First-principles data

Formula, Space group, System, Theory, Remark, Result
AgAs4Cu3Sr2, "C222, No. 21", "Au-on-Cu substitution (4-fold site), on 1 of 9 sublattice sites", HSE06, -, DOS near EF (about ±0.4 eV) 0.251 states/eV per atom
Co6Ge2Si, "P-62m, No. 189", "Sb-on-Ge substitution, on 1 of 6 sublattice sites", r2SCAN, -, DOS near EF (about ±0.4 eV) 0.762 states/eV per atom; spin polarisation near the Fermi level -66.79 %; total magnetization of the cell 21.01 μB; largest on-site spin moment 1.409 μB
Ag8CuSn2, "C2/m, No. 12", -, r2SCAN+SOC, -, DOS near EF (about ±0.4 eV) 0.270 states/eV per atom
CuMg6Pd2, "P-3m1, No. 164", "Au-on-Cu substitution, on 1 of 4 sublattice sites", LDA, -, DOS near EF (about ±0.4 eV) 0.325 states/eV per atom
In3O2Y6, "I4/mmm, No. 139", -, PBEsol, -, DOS near EF (about ±0.4 eV) 0.543 states/eV per atom; Hill shear modulus 32.04 GPa; Young's modulus (Voigt–Reuss–Hill average) 83.64 GPa; elastic tensor component C11 115.2 GPa; elastic tensor component C12 56.39 GPa; elastic tensor component C13 48.74 GPa
CuV5, "P2/m, No. 10", -, r2SCAN, -, "DOS near EF (about ±0.4 eV) 1.136 states/eV per atom; Hill shear modulus 54.31 GPa; Young's modulus (Voigt–Reuss–Hill average) 148.6 GPa; νH 0.368; speed of sound (longitudinal, polycrystalline) 6.182 km s⁻¹; polycrystalline transverse sound velocity 2.826 km s⁻¹"
BaAgIn6, P4/mmm, "neutral Ba-on-In antisite (next to 2 Ag and 3 In), 32-atom cell", PBEsol, -, DOS near EF (about ±0.4 eV) 0.356 states/eV per atom
NiPt9Ta2, "P4/mmm, No. 123", -, r2SCAN+rVV10, -, DOS near EF (about ±0.4 eV) 0.496 states/eV per atom; spin polarisation near the Fermi level -30.71 %; largest on-site spin moment 1.094 μB
CuPZr4, "P4/mcc, No. 124", -, PBEsol, -, DOS near EF (about ±0.4 eV) 0.903 states/eV per atom
O9Sr3TaTi2, "P-3m1, No. 164", -, r2SCAN+SOC, -, DOS near EF (about ±0.4 eV) 0.204 states/eV per atom
C3Ga2Ta5, "R-3m, No. 166", "Li-on-Ga substitution, on 1 of 8 sublattice sites", r2SCAN, -, DOS near EF (about ±0.4 eV) 0.302 states/eV per atom
BaMn2PAs, I4mm, "Ge substituting for As, 1 in 5", BEEF-vdW, "doubtful: the cells may be in different spin or electronic states, so their differences needn't come from the stated change", DOS near EF (about ±0.4 eV) 0.718 states/eV per atom
MnNi5Pt4, "P4/m, No. 83", "neutral Ni vacancy (next to 4 Ni and 8 Pt), 30-atom simulation cell", optPBE-vdW, -, DOS near EF (about ±0.4 eV) 1.347 states/eV per atom; spin polarisation near the Fermi level -12.30 %; total magnetization of the cell 21.12 μB; largest on-site spin moment 3.335 μB
Co4Cu2NiPd, "P4/mmm, No. 123", -, LDA, -, DOS near EF (about ±0.4 eV) 1.217 states/eV per atom; spin polarisation near the Fermi level -64.66 %; largest on-site spin moment 1.634 μB
CHf2In MAX phase, -, "neutral C vacancy, 32-atom simulation cell", r2SCAN, -, DOS near EF (about ±0.4 eV) 0.318 states/eV per atom
Zr3TiWSi3, P-6c2, "Nb substituting for Ti, 1 in 4", HSE06, -, DOS near EF (about ±0.4 eV) 0.444 states/eV per atom
O11Sr4Ti4, "Pmm2, No. 25", "neutral Sr vacancy (site 1 of 4), 38-atom simulation cell", MS1, -, DOS near EF (about ±0.4 eV) 0.113 states/eV per atom; spin polarisation near the Fermi level 36.75 %; total magnetization of the cell 1.998 μB; largest on-site spin moment 0.181 μB
D022 Al3Ta, -, "Be-on-Al substitution (site 1 of 2), 6.67% Be doping", HSE06, -, DOS near EF (about ±0.4 eV) 0.176 states/eV per atom
Y2Nb2C3, P-1, -, PBEsol, -, DOS near EF (about ±0.4 eV) 0.481 states/eV per atom
Ga4Ni3Y2Zn, "P-4m2, No. 115", "neutral Zn on the Ni site (4-fold site), 30-atom simulation cell", r2SCAN+rVV10, -, DOS near EF (about ±0.4 eV) 0.542 states/eV per atom
CMn2Zn, "R-3m, No. 166", "Ge-on-C substitution, on 1 of 7 sublattice sites", PBEsol, -, DOS near EF (about ±0.4 eV) 0.649 states/eV per atom; spin polarisation near the Fermi level -4.81 %; largest on-site spin moment 2.048 μB
CuFeSb, "R3m, No. 160", "Co-on-Cu substitution (8-fold site), on 1 of 8 sublattice sites", PBEsol, -, DOS near EF (about ±0.4 eV) 0.665 states/eV per atom; spin polarisation near the Fermi level -14.57 %; largest on-site spin moment 2.597 μB
Ge3Sr5, "I4/mcm, No. 140", -, rev-vdW-DF2, -, DOS near EF (about ±0.4 eV) 0.544 states/eV per atom
Ba4Mg3Zn, "P4/mmm, No. 123", -, r2SCAN+SOC, -, DOS near EF (about ±0.4 eV) 0.899 states/eV per atom
BrCl5Rb2V, "I4mm, No. 107", "Cr-on-vanadium substitution, on 1 of 4 sublattice sites", HSE12, -, DOS near EF (about ±0.4 eV) 0.007 states/eV per atom; total magnetization of the cell 5 μB; largest on-site spin moment 2.908 μB
Cu7Zn2, "P-62m, No. 189", "neutral Cu vacancy (12-fold site), 27-atom simulation cell", HSE06, -, DOS near EF (about ±0.4 eV) 0.227 states/eV per atom
ε-Al8Fe5, -, -, SCAN, -, DOS near EF (about ±0.4 eV) 0.347 states/eV per atom; spin polarisation near the Fermi level -32.41 %; largest on-site spin moment 2.131 μB
Al2InZr, "I-4m2, No. 119", "neutral In on the Zr site, 36-atom simulation cell", v2-sregTM, -, DOS near EF (about ±0.4 eV) 0.346 states/eV per atom
AlNi3Pd3Ta, "Fmm2, No. 42", -, SOGGA, -, DOS near EF (about ±0.4 eV) 0.309 states/eV per atom
Co2EuSi2, "I4/mmm, No. 139", -, v2-sregTM, -, DOS near EF (about ±0.4 eV) 1.345 states/eV per atom; spin polarisation near the Fermi level 63.44 %; largest on-site spin moment 6.330 μB
RuTe2Zr6, "P-62m, No. 189", -, rMS-RPBEl, -, DOS near EF (about ±0.4 eV) 0.777 states/eV per atom
MnPt2Zr, "P4/mmm, No. 123", "neutral Mn vacancy, 32-atom simulation cell", PBEsol, -, DOS near EF (about ±0.4 eV) 0.578 states/eV per atom; spin polarisation near the Fermi level -68.08 %; total magnetization of the cell 19.9 μB; largest on-site spin moment 3.451 μB